Compound; Symmetry; System; Functional; Result
rhombohedral Li2CaAg2As2; R-3m, no. 166; (10-11) face, slab thickness = 7.5 Å; HISS; calculated minimum direct energy gap 0.990 eV
Hf4ZrS4Se6; Cm; -; rVV10; mean atomic volume 24.7 Å³ per atom